r2SCAN+rVV10 predicts that Ta_3/CH3–Si(111) (one CH3 on each top-layer Si atom) (most stable horizontal arrangement) has a shortest Ta-Ta distance within the cluster of 2.41 Å, a shortest distance to a surface H atom of 2.12 Å, a net Bader charge on the cluster of 0.50 e, a net Hirshfeld spin moment on the cluster of 0.7 μB and an adhesion energy against the free cluster frozen in this shape (positive if bound) of 1.03 eV.
r2SCAN+rVV10 gives Ta4 cluster adsorbed on monolayer WSe2 (most stable 3D or vertical isomer) a shortest Ta-Ta distance within the cluster of 2.49 Å, a shortest distance to a surface Se atom of 2.57 Å, a net Bader charge on the cluster of 1.00 e, a net Hirshfeld spin moment on the cluster of 0.0 μB and an adhesion energy against the free cluster frozen in this shape (positive if bound) of 3.03 eV.